He trapped at a vacancy of Si in CoSi (P213) (He next to 7 Co and 6 Si) was studied in r2SCAN, where its nearest He–Co separation equals 2.37 Å, its nearest He–Si separation equals 2.62 Å and its distance from He to the nearest ideal Si lattice site (vacant) equals 0.02 Å.